Computed values

Cs4Li4Cu2Ga2Se5S3 (P2) was studied in r²SCAN, where its calculated band gap equals 1.85 eV.
Sc3CO2 (P-3m1) was studied in r²SCAN, where its calculated band gap equals 0.00 eV.